polar orthorhombic (Pca21) HfO2 with Sc on 6.25% of the cation sites and compensating vacancies on 1.56% of the O sites (Hf30Sc2O63 SQS supercell, one configuration, matched to the polar phase's (111) plane at 0% biaxial strain, own lowest-energy orientation) was studied in DFT-r2SCAN (remark: not checked against measurements), where its smallest pseudocubic lattice constant equals 5.037 Å, its bpc (apc ≤ bpc ≤ cpc) equals 5.068 Å and its max(apc, bpc, cpc) equals 5.237 Å. Within DFT-r2SCAN, non-polar orthorhombic (Pbcn) HfO2 with Cr on 12.5% of the cation sites and compensating vacancies on 3.12% of the O sites (stress-free, one quasi-random Hf28Cr4O62 cell) (remark: not checked against measurements) is found to have a smallest pseudocubic lattice constant of 4.892 Å, a bpc (apc ≤ bpc ≤ cpc) of 5.198 Å and a max(apc, bpc, cpc) of 5.664 Å. Within r2SCAN+rVV10, antipolar HfO2 (Pbca, No. 61) with 3.12% N occupancy of the anion positions and 1.56% of the O positions unoccupied to compensate (pseudomorphic to the polar phase's (111) plane biaxially strained by +2%, adopting its own minimum-energy orientation, Hf32O61N2 cell) (remark: not checked against measurements) is found to have a smallest pseudocubic lattice constant of 5.045 Å, a bpc (apc ≤ bpc ≤ cpc) of 5.112 Å and a max(apc, bpc, cpc) of 5.258 Å. P42/nmc tetragonal ZrO2 containing 3.12% aluminum and 3.12% vanadium on the metal sites (no applied stress, one SQS realization with cell contents Zr30AlVO64) was studied in r2SCAN+rVV10 (remark: not checked against measurements), where its smallest pseudocubic lattice constant equals 5.070 Å, its bpc (apc ≤ bpc ≤ cpc) equals 5.074 Å and its max(apc, bpc, cpc) equals 5.201 Å. Within DFT-PBEsol, antipolar orthorhombic (Pbca) HfO2 with Lu on 6.25% of the cation sites and compensating vacancies on 1.56% of the O sites (clamped to the polar phase's (111) plane at +2% biaxial strain, in its own lowest orientation, one quasi-random Hf30Lu2O63 cell) (remark: not checked against measurements) is found to have a smallest pseudocubic lattice constant of 5.053 Å, a bpc (apc ≤ bpc ≤ cpc) of 5.111 Å and a max(apc, bpc, cpc) of 5.263 Å. antipolar orthorhombic (Pbca) ZrO2 with Al on 12.5% of the cation sites and compensating vacancies on 3.12% of the O sites, with the dopants filling adjacent cation planes in turn, normal to the polar phase's c axis (stress-free, Zr28Al4O62 cell) was studied in DFT-PBEsol (remark: not checked against measurements), where its smallest pseudocubic lattice constant equals 4.991 Å, its bpc (apc ≤ bpc ≤ cpc) equals 5.024 Å and its max(apc, bpc, cpc) equals 5.197 Å. Within DFT-r2SCAN, P42/nmc tetragonal HfO2 containing 12.5% scandium and 6.25% tungsten on the metal sites (no applied stress, one SQS realization with cell contents Hf26Sc4W2O64) (remark: not checked against measurements; the tetragonal cell is distorted, and is tetragonal only on average) is found to have a smallest pseudocubic lattice constant of 5.051 Å, a bpc (apc ≤ bpc ≤ cpc) of 5.080 Å and a max(apc, bpc, cpc) of 5.226 Å. Within DFT-HSE06, monoclinic (P21/c) Hf0.5Zr0.5O2 with Gd on 6.25% of the cation sites, Ti on 3.12% of the cation sites and compensating vacancies on 1.56% of the O sites (stress-free, one quasi-random Zr15Hf14Gd2TiO63 cell) (remark: not checked against measurements) is found to have a smallest pseudocubic lattice constant of 5.170 Å, a bpc (apc ≤ bpc ≤ cpc) of 5.199 Å and a max(apc, bpc, cpc) of 5.320 Å. Within DFT-HSE06, O-deficient Sr-doped monoclinic ZrO2 (P21/c), 3.12% of cations replaced by Sr, 1.56% of O sites vacant to balance the dopant and 1.56% more vacant and uncompensated (no applied stress, one SQS realization with cell contents Zr31SrO62) (remark: not checked against measurements) is found to have a smallest pseudocubic lattice constant of 5.155 Å, a bpc (apc ≤ bpc ≤ cpc) of 5.210 Å and a max(apc, bpc, cpc) of 5.323 Å. antipolar orthorhombic (Pbca) HfO2 with Al on 12.5% of the cation sites and compensating vacancies on 3.12% of the O sites (clamped to the polar phase's (001) plane at +2% biaxial strain, in its own lowest orientation, one quasi-random Hf28Al4O62 cell) was studied in DFT (LDA) (remark: not checked against measurements), where its smallest pseudocubic lattice constant equals 4.821 Å, its bpc (apc ≤ bpc ≤ cpc) equals 5.035 Å and its max(apc, bpc, cpc) equals 5.286 Å. Within r2SCAN+rVV10, (Sc, W) co-doped monoclinic Hf0.5Zr0.5O2 (P21/c) with 12.5% Sc and 6.25% W on the cation sites (no applied stress, one SQS realization with cell contents Hf13Zr13Sc4W2O64) (remark: not checked against measurements) is found to have a smallest pseudocubic lattice constant of 5.089 Å, a bpc (apc ≤ bpc ≤ cpc) of 5.189 Å and a max(apc, bpc, cpc) of 5.248 Å. Hf0.5Zr0.5O2 + 12.5 at.% La (cation basis), orthorhombic Pbca, antipolar, with 3.12% of O sites empty to balance the dopant charge (Hf14Zr14La4O62 SQS supercell, one configuration, matched to the polar phase's (001) plane at 0% biaxial strain, own lowest-energy orientation) was studied in r2SCAN+rVV10 (remark: not checked against measurements), where its smallest pseudocubic lattice constant equals 5.112 Å, its bpc (apc ≤ bpc ≤ cpc) equals 5.150 Å and its max(apc, bpc, cpc) equals 5.287 Å. P42/nmc tetragonal Hf0.5Zr0.5O2 containing 6.25% lanthanum and 3.12% tungsten on the metal sites (no applied stress, one SQS realization with cell contents Zr15Hf14La2WO64) was studied in DFT-PBEsol (remark: not checked against measurements), where its smallest pseudocubic lattice constant equals 5.098 Å, its bpc (apc ≤ bpc ≤ cpc) equals 5.124 Å and its max(apc, bpc, cpc) equals 5.185 Å. Within r2SCAN+rVV10, ZrO2 + 12.5 at.% Sc (cation basis), orthorhombic Pbca, antipolar, with 3.12% of O sites empty to balance the dopant charge (Zr28Sc4O62 SQS supercell, one configuration, matched to the polar phase's (001) plane at +2% biaxial strain, own lowest-energy orientation) (remark: not checked against measurements) is found to have a smallest pseudocubic lattice constant of 4.975 Å, a bpc (apc ≤ bpc ≤ cpc) of 5.165 Å and a max(apc, bpc, cpc) of 5.336 Å. Gd-doped tetragonal (P42/nmc) HfO2 with Gd on 12.5% of cation sites and compensating vacancies on 3.12% of O sites (Hf28Gd4O62 SQS supercell, one configuration, matched to the polar phase's (111) plane at 0% biaxial strain, own lowest-energy orientation) was studied in DFT (LDA) (remark: not checked against measurements; the tetragonal cell is distorted, and is tetragonal only on average), where its smallest pseudocubic lattice constant equals 5.075 Å, its bpc (apc ≤ bpc ≤ cpc) equals 5.077 Å and its max(apc, bpc, cpc) equals 5.084 Å. Pr-doped tetragonal (P42/nmc) Hf0.5Zr0.5O2 with Pr on 12.5% of cation sites and compensating vacancies on 3.12% of O sites (no applied stress, one SQS realization with cell contents Hf14Zr14Pr4O62) was studied in DFT (LDA) (remark: not checked against measurements), where its smallest pseudocubic lattice constant equals 5.085 Å, its bpc (apc ≤ bpc ≤ cpc) equals 5.089 Å and its max(apc, bpc, cpc) equals 5.115 Å. tetragonal (P42/nmc) HfO2 with N on 1.56% of the anion sites and H on 1.56% of the anion sites (stress-free, Hf32O62NH cell) was studied in r2SCAN+rVV10 (remark: not checked against measurements), where its smallest pseudocubic lattice constant equals 5.047 Å, its bpc (apc ≤ bpc ≤ cpc) equals 5.047 Å and its max(apc, bpc, cpc) equals 5.167 Å.